Calculated properties

[PET-OMat-S (machine-learned potential)] HfRhP (space group Pnma): energy of formation = -1.24 eV/atom